CrCoAs (P-62m)
functional: SevenNet-0 (machine-learned potential)
remark: not the ground state
average volume per atom: 13.0 Å³ per atom

HfSnSe$_{4}$, ultrathin sheet
functional: revTPSS
work function φ: 5.81 eV